Simulation summary

We ran rev-vdW-DF2 on Ir(211) with a 1,5-cyclooctadiene adlayer (1.82 nm² cell, cod: 1,5-cyclooctadiene) (remark: not checked against measurements; a forced packing, past saturation) and found that its E_ads per adsorbate at 3.8 nm⁻² (average, negative = bound) is -1.48 eV.